- monoclinic CaMnGe<sub>2</sub>O<sub>6</sub> in C2/c, for T = 300 K: r2SCAN+U size of cubic forces relative to harmonic forces in per cent for classical thermal motion 16, Γ<sub>4ph</sub> as a percentage of Γ<sub>total</sub> for heat-carrying phonons 9, off-diagonal contribution to lattice thermal conductivity in percent 12
- orthorhombic NdYbS<sub>3</sub> in Cmcm, for T = 300 K: r2SCAN κ<sub>lat</sub> (a axis) 4.1 W/mK, lattice thermal conductivity along [010] 2.0 W/mK, LTC along the c-axis 1.8 W/mK
- spinel CdRh<sub>2</sub>O<sub>4</sub>: r2SCAN high-frequency dielectric constant ε<sub>∞</sub> 7.50, ε<sub>ion</sub> 3.63, optical index n 2.74, optical anisotropy Δn 0.000, reflectivity below the band gap 0.216, electronic polarizability α<sub>e</sub> 13.9 Å³ per formula unit
- tetragonal MnSbF<sub>4</sub> in I4<sub>1</sub>/amd: r2SCAN+U and HSE06 high-frequency dielectric constant ε<sub>∞</sub> 4.33, ε<sub>ion</sub> 23.6, optical index n 2.08, optical anisotropy Δn 0.130, reflectivity below the band gap 0.123, electronic polarizability α<sub>e</sub> 12.0 Å³ per formula unit
- Ba2MnTaO6 in I4/mmm: r2SCAN+U rms vibrational amplitude of barium in the c direction at 298 K 0.078 Å, rms vibrational amplitude of barium in a direction perpendicular to c at 298 K 0.072 Å, rms vibrational amplitude of manganese in the c direction at 298 K 0.085 Å, rms vibrational amplitude of manganese in a direction perpendicular to c at 298 K 0.052 Å, rms vibrational amplitude of tantalum in the c direction at 298 K 0.055 Å, rms vibrational amplitude of tantalum in a direction perpendicular to c at 298 K 0.053 Å
- Sc3MoO7 in C2221: r2SCAN+U energy above the convex hull 78 meV per atom, D<sub>calc</sub> 4.54 g/cm³
- rhombohedral Ba<sub>2</sub>SrWO<sub>6</sub> in R-3, electrons as charge carriers: r2SCAN + spin-orbit coupling peak thermoelectric power factor per relaxation time at 300 K 14 ×10¹⁰ W/(m K² s), peak thermoelectric power factor per relaxation time at 600 K 34 ×10¹⁰ W/(m K² s), peak thermoelectric power factor per relaxation time at 900 K 47 ×10¹⁰ W/(m K² s)
- trigonal BiZrTaO<sub>6</sub> in P-31c: r2SCAN maximum phonon frequency 740 cm⁻¹, phonon band center 328 cm⁻¹, θ<sub>D</sub> (from mean phonon frequency) 630 K, maximum phonon gap 41 cm⁻¹, ZPVE 61.0 meV per atom, specific heat at constant volume at 298 K 0.306 kJ/(kg K)
- hexagonal BaAl(BO<sub>3</sub>)F<sub>2</sub> in P6<sub>3</sub>/m: r2SCAN rms vibrational amplitude of oxygen in the c direction at 298 K 0.117 Å, rms vibrational amplitude of oxygen in a direction perpendicular to c at 298 K 0.076 Å, rms vibrational amplitude of fluorine in the c direction at 298 K 0.088 Å, rms vibrational amplitude of fluorine in a direction perpendicular to c at 298 K 0.120 Å
- orthorhombic MgCd<sub>2</sub>Se<sub>3</sub> in Imm2, holes in the valence band: HSE06 + spin-orbit coupling S (900 K, doping 1e+18 cm⁻³) 701 μV K⁻¹, S (900 K, doping 1e+19 cm⁻³) 503 μV K⁻¹, S (900 K, doping 1e+20 cm⁻³) 309 μV K⁻¹, S (900 K, doping 1e+21 cm⁻³) 142 μV K⁻¹
- orthorhombic GdLu<sub>7</sub>O<sub>12</sub> in I2<sub>1</sub>2<sub>1</sub>2<sub>1</sub>, for T = 600 K: r2SCAN size of cubic forces relative to harmonic forces in per cent for classical thermal motion 21, Γ<sub>4ph</sub> as a percentage of Γ<sub>total</sub> for heat-carrying phonons 5, off-diagonal contribution to lattice thermal conductivity in percent 16
- zircon-type TaBO<sub>4</sub>: r2SCAN Frohlich constant for electrons 3.81, valence-band Fröhlich constant 2.40, E<sub>bind</sub> of the hole polaron 238 meV, polaron-renormalised hole mass 3.3 m_e, averaged LO-phonon energy E<sub>LO</sub> 95 meV